Calculated properties

Compound	Space group	Method	Lattice parameter a [Å]	Cell parameter along the c axis [Å]	Density ρ [g/cm^3]	Nearest-neighbor distance averaged over all atoms [Å]	Shortest nearest-neighbor distance [Å]
PdTeSe	P3m1	DFT-PBE	3.956	5.017	7.641	2.634	2.609